Computed values

crystal	symmetry	case	method	remark	result
gaseous WOI2⁺	-	doublet, cation of: diiodooxotungsten	ωB97X-D3(BJ)	-	harmonic vibrational frequency of mode 1 of 6 (ascending order) 43 cm⁻¹; harmonic vibrational frequency of mode 2 of 6 (ascending order) 96 cm⁻¹; harmonic vibrational frequency of mode 3 of 6 (ascending order) 207 cm⁻¹; harmonic vibrational frequency of mode 4 of 6 (ascending order) 242 cm⁻¹; harmonic vibrational frequency of mode 5 of 6 (ascending order) 317 cm⁻¹; harmonic vibrational frequency of mode 6 of 6 (ascending order) 1125 cm⁻¹
(0001)-oriented α-Al2O3 with a hydroxylated surface (15.3 bridging OH sites/nm²)	-	band of the O-H stretch of OH bonded to two Al (the higher in wavenumber of 2 such; 3 modes per cell) at the reacting site after the step O-H* + O-HfCl3* → (O)2HfCl2* + HCl (earlier: HfCl4 binds at O-H and loses Cl as HCl), lateral cell size 1.4 nm²	r2SCAN+rVV10	such values missed their lab check in r2SCAN+rVV10; the product may have lower forms	ω_harm (intensity-weighted mean) 3843 cm⁻¹; anharmonic frequency (Morse estimate) 3656 cm⁻¹; ν̃_harm with H replaced by ²H 2798 cm⁻¹
diamond cubic silicon	Fd-3m, cubic	silver substitutional paired with interstitial hydrogen, charge -1, Cs symmetry, local vibrational mode: the highest of 2, mainly a stretch of Si-H	r²SCAN	rough, as the stretch pulls hard on its neighbours	harmonic vibrational wavenumber 1766 cm⁻¹; harmonic wavenumber for a supercell of 64 lattice sites with single-k-point sampling 1841 cm⁻¹; harmonic frequency with the defect's H replaced by D 1267 cm⁻¹; ω_harm (²⁸Si → ³⁰Si at one Si 1.55 Å from defect H) 1764 cm⁻¹
SiO2(101) (α-cristobalite, 4.9 single silanols/nm²)	-	band of the Si-O stretch of OH bonded to Si (mixed with the motion of the slab's own bonds; bend of OH bonded to Si; one mode per cell) at the reacting site before the step O-HfCl3* + N2H4 → O-HfCl2(NHNH2)* + HCl (earlier: HfCl4 binds at O-H and loses Cl as HCl), lateral cell size 1.6 nm²	rev-vdW-DF2	such values missed their lab check in r2SCAN+rVV10	ω_harm 946 cm⁻¹
polar orthorhombic hafnium oxide	Pca21, orthorhombic	aluminum substitutional on hafnium paired with interstitial hydrogen, charge -2, C1 symmetry, local vibrational mode: the 2nd highest of 3	r²SCAN	-	harmonic vibrational wavenumber 1197 cm⁻¹; harmonic wavenumber for a supercell of 96 lattice sites with single-k-point sampling 1203 cm⁻¹; harmonic frequency with the defect's H replaced by D 884 cm⁻¹
4H-SiC(0001) with adsorbed H covering the rest of the surface	-	band of the bend of SiH bonded to three C (2 modes per cell) at the reacting site before the step Cl* + H* → HCl(g) (at two neighbouring top atoms (Si-Cl and Si-H)), lateral cell size 1.0 nm²	rev-vdW-DF2	less sure, as it couples to atoms that were held	ω_harm (intensity-weighted mean) 763 cm⁻¹
β-Si3N4(0001) with 6.0 OH and 6.0 NH per nm²	-	band of the torsion of OH bonded to Si (mixed with the bend of NH bonded to two Si; 3 modes per cell), 1.5 nm² cell	rev-vdW-DF2	such values missed their lab check in r2SCAN+rVV10; less sure, as it couples to atoms that were held	ω_harm (intensity-weighted mean) 594 cm⁻¹
wurtzite gallium nitride	-	calcium substitutional on gallium paired with a phosphorus substitutional on nitrogen, charge +1, C1 symmetry, local vibrational mode: the 2nd highest of 3, in a phonon gap	HSE06 at r2SCAN's lattice	its lab check passed, but had no case like this	harmonic vibrational wavenumber 464 cm⁻¹
anatase TiO2	I41/amd	vacancy of Ti next to interstitial H, charge -3, C1 symmetry, local vibrational mode: the highest of 2, mainly a stretch of O-H	PBEsol at r2SCAN's lattice	rough, as the stretch pulls hard on its neighbours	harmonic vibrational wavenumber 2835 cm⁻¹